Simulation summary

Crystal	Case	Functional	Lower bound on the magnitude of the transition-state imaginary frequency [cm⁻¹]
silylated alpha-cristobalite SiO2 (101) surface, 2.4 O-SiMe3 and 2.4 OH per square nanometer	etch step (*O)Si(CH3)3 + HF(g) + H2O(g) → *OH + H2O(g) + SiF(CH3)3(g) (HF breaking the last Si-O back bond, with H2O as the proton's relay), lateral cell area of 1.63 nm²	r2SCAN+rVV10	233